Calculated properties

Task: estimate the HSE06, with r2SCAN's spin-orbit correction result for Ba4BiSbO in I4mm, tetragonal.
Answer: calculated photodiode band gap 0.75 eV

Task: estimate the HSE06, with r2SCAN's spin-orbit correction result for CsNbCl6 in C2/c.
Answer: calculated photodiode band gap 3.38 eV

Task: estimate the HSE06, with r2SCAN's spin-orbit correction result for CdInSbTe in R3m, rhombohedral.
Answer: calculated photodiode band gap 0.50 eV

Task: estimate the HSE06, with r2SCAN's spin-orbit correction result for CdGa4Sb4Se in R3m, rhombohedral (wavelength: 940, thickness: 600, diameter: 5, bias: 1.2, gap: HSE06, bands: hse06, hole mobility: 270) (remark: with an input set by hand).
Answer: calculated photodiode band gap 0.59 eV

Q: What does HSE06, with r2SCAN's spin-orbit correction give for Nb3SBr4Cl3 in P3m1, trigonal?
A: The calculated photodiode band gap is 1.71 eV.

Q: What does HSE06, with r2SCAN's spin-orbit correction give for Tl2CeCu2S4 in C2/m (wavelength: 850, thickness: 1500, diameter: 30, bias: 3, gap: HSE06, bands: hse06)?
A: The calculated photodiode band gap is 1.30 eV.

Q: What does HSE06, with r2SCAN's spin-orbit correction give for orthorhombic MgGeN2 in Pna21?
A: The calculated photodiode band gap is 4.18 eV.

Task: estimate the HSE06, with r2SCAN's spin-orbit correction result for barium tetragermanate-type BaSi4O9 in P321, trigonal (wavelength: 193, thickness: 2000, diameter: 50, bias: 3, gap: HSE06, bands: semilocal, hole mobility: 1.3) (remark: with an input set by hand).
Answer: calculated photodiode band gap 6.48 eV

Q: What does HSE06, without spin-orbit coupling give for Li8TiS6 in P63cm, hexagonal?
A: The calculated photodiode band gap is 3.48 eV.

Task: estimate the HSE06, with r2SCAN's spin-orbit correction result for RuSbS in P21/c, monoclinic.
Answer: calculated photodiode band gap 1.55 eV

Q: What does HSE06, with r2SCAN's spin-orbit correction give for P2Te2O9 in Cc, monoclinic?
A: The calculated photodiode band gap is 4.93 eV.

Q: What does HSE06, with r2SCAN's spin-orbit correction give for Zn2Ge3O8 in P4332, cubic?
A: The calculated photodiode band gap is 4.60 eV.

Task: estimate the HSE06, with r2SCAN's spin-orbit correction result for Bi2O2(TeO3) in Aem2.
Answer: calculated photodiode band gap 3.24 eV

Task: estimate the HSE06, with r2SCAN's spin-orbit correction result for Ag2BiO3 in Pnn2, orthorhombic.
Answer: calculated photodiode band gap 1.53 eV

Task: estimate the HSE06, without spin-orbit coupling result for KLiS in P4/nmm, tetragonal.
Answer: calculated photodiode band gap 4.26 eV

Task: estimate the HSE06, with r2SCAN's spin-orbit correction result for RbScMo2O8 in P-3m1.
Answer: calculated photodiode band gap 5.18 eV